Simulation summary

DFT (r2SCAN) gives TbCrB4 [Pbam] (remark: 4f moments left out) a maximum local magnetic moment of 1.68 μB, a μ_0M_s of 0.00 T, an absolute value of the spin polarization at E$_F$ of 0.00 % and an energy of the lowest non-ferromagnetic order relative to the ferromagnetic state of -227 meV per magnetic atom.
r2SCAN+U gives Ca$_2$V$_3$O$_8$ [C2/m, no. 12] a modulus of elasticity in shear of 58 GPa and an E-modulus of 151 GPa.
DFT (r2SCAN) gives zincblende gallium monophosphide [F-43m, no. 216] a compression modulus of 88 GPa. Experiment gives it a bulk modulus of 89 GPa (cubic).
G0W0 from r2SCAN gives ZrSnO$_4$ [Cmmm, no. 65] an offset of the lowest direct bandgap above the fundamental bandgap in one-shot GW before excitonic corrections of 0.00 eV.